Computed values

Calculations on the (010) face of Ir2 Mo1 Si2 Zr1 in Pmc2₁ (7.2 Å film) with r2SCAN+rVV10 (remark: doubtful: it includes the strain energy of another functional's geometry) yield a surface energy σ of 2.92 J/m^2.
Calculations on the (110) face of zinc-blende MgSe (10.5 Å film) with SevenNet-0+D3(BJ) (machine-learned potential) yield a surface energy σ of 0.71 J/m^2.
Calculations on the (100) face of Ge2 Ni1 Pd1 in Pmn2₁ (7.1 Å film) with DFT (PBEsol) yield a surface energy σ of 1.56 J/m^2.
Calculations on the (100) face of Ga1 Sb1 in I4̄m2 (13.6 Å film) with DFT (PBEsol) yield a surface energy σ of 0.52 J/m^2.
Calculations on the (001) face of In2 Ni3 Sb2 in C2/m (14.9 Å film) with DFT (r2SCAN) yield a surface energy σ of 0.66 J/m^2.
Calculations on the (110) surface of HfZrC2 in P4/mmm (4.6 Å film) with MACE-MPA-0 (machine-learned potential) yield a surface energy σ of 2.03 J/m^2.
Calculations on the (112̄0) face of C1 Ca1 F1 K1 O3 in P6̄m2 (7.7 Å film) with vdW-DF2 (remark: doubtful: it includes the strain energy of another functional's geometry) yield a surface energy σ of 0.64 J/m^2.
Calculations on the (110) face of L10 PtZn (12.2 Å film) with DFT (LDA) (remark: doubtful: it includes the strain energy of another functional's geometry) yield a surface energy σ of 2.33 J/m^2.
With DFT (r2SCAN), we obtain for the (010) face of Ge2 Si2 Ta1 W1 in Amm2 (9.3 Å film) (remark: doubtful: it includes the strain energy of another functional's geometry) a surface energy σ of 2.09 J/m^2.
Calculations on the (001) face of perovskite BaZrS₃ in Pnma (10.5 Å film) with AM05 (remark: doubtful: it includes the strain energy of another functional's geometry) yield a surface energy σ of 0.56 J/m^2.
Calculations on the (112̄0) face of wurtzite ZnS (5.7 Å film) with DFT (PBE) (remark: doubtful: it includes the strain energy of another functional's geometry) yield a surface energy σ of 0.39 J/m^2.
Calculations on the (010) face of Al3 As3 Ga1 P1 in Cm (10.0 Å film) with DFT (PBE) yield a surface energy σ of 0.71 J/m^2.
With CHGNet 0.3.0 (machine-learned potential), we obtain for the (001) face of rutile-type MnF₂ (6.6 Å film) (remark: not the ground state) a surface energy σ of 0.47 J/m^2.
With DFT (LDA), we obtain for the (001) face of ordered Sc₀.₈In₀.₂N in I4/m (6.8 Å film) (remark: doubtful: it includes the strain energy of another functional's geometry) a surface energy σ of 1.43 J/m^2.
Calculations on the (010) face of Co1 Fe1 in Cmmm (8.1 Å film) with EAM (force field) yield a surface energy σ of 1.78 J/m^2.
Calculations on the (112̄0) face of C1 N1 Ti2 in R3̄m (7.5 Å film) with DFT (r2SCAN) yield a surface energy σ of 3.39 J/m^2.